DFT results

[HSE06] tetragonal germania, substitutional Si impurity at the O site: shortest Si–O bond length, q = +6 = 1.68 angstrom, distance of the Si atom from the lattice site, charge +6 = 1.56 angstrom
[HSE06//r²SCAN+rVV10] initially bare rutile SnO2(110), after replacing 7.0 O per nm² by S, reaction O(surface) + H2S(g) → S(surface) + H2O(g), A = 1.29 nm² per surface cell (remark: not checked against measurements; sensitive to the slab's thickness): ΔE_r averaged over coverage from 0 to this value = -0.44 eV, interval-averaged reaction energy (coverage from 4.7/nm² to the current coverage) = -0.24 eV
[RPBE//rev-vdW-DF2] the reaction SiCH3* → CH3* + Si* on Ni/Si-terminated NiSi(010) (axes b < a < c) (remark: not checked against measurements): reaction energy E_rxn, non-interacting separate adsorbates = 0.19 eV
[optB88-vdW//rev-vdW-DF2] reaction Zr(CH2)* → Zr* + CH2* on Al-terminated D023-ZrAl3(110) (remark: the same calculation in rev-vdW-DF2 missed its lab check): intrinsic activation energy of the surface step, from the adsorbed reactant = 0.84 eV